Computed values

When a surface Zr atom (bonded to 6 O, and to O of the adsorbate; 1.1 Å below the adsorbate-free surface's top heavy atom) beside reacted acetylacetone (enol) (split into C5H7O2 (on Zr) and H (on O)) on bare monoclinic ZrO2(001) (coverage 0.93 per nm²) is calculated with PBEsol ΔSCF on r²SCAN+rVV10 geometries (remark: its lab check passed, but had no case like this; the surface is metastable, as it has a lower form; other products may be lower; less sure for a transition metal in a compound), the core-level Zr 3d5/2 binding-energy shift (relative to the substrate's own line) is -0.04 eV. When a Zr atom (in C7H12NOZr; bonded to O, N and 5 C, and to 2 O of the surface) of the adsorbed product of the step O-Zr(C5H5)(NMe2)2* + H2O → O-Zr(C5H5)(NMe2)(OH)* + HNMe2 (earlier: ZrCp(NMe2)3 binds at O-H and loses NMe2 as HNMe2) on OH-terminated amorphous InGaZnO4 (6.9 OH nm⁻²) (areal coverage of 0.86 per square nanometer) is calculated with PBEsol ΔSCF on r²SCAN+rVV10 geometries (remark: not checked against measurements; one small patch, and a learned potential made the glass; the surface is metastable, as it has a lower form; the product may have lower forms; less sure for a transition metal in a compound), the core-level Zr 3d5/2 binding-energy shift (relative to Zr bonded to 3 N and 5 C in gaseous ZrCp(NMe2)3) is 0.47 eV.